Simulation summary

Compound, Symmetry, Functional, Field gradient Vzz (Hg) [×10²¹ V/m²], Field gradient's asymmetry (Hg), Quadrupole coupling size (Hg) [MHz], Highest NQR line (Hg) [MHz]
orthorhombic FrLaHgS3, Cmcm, r²SCAN+rVV10, -26.7, 0.08, 250, 125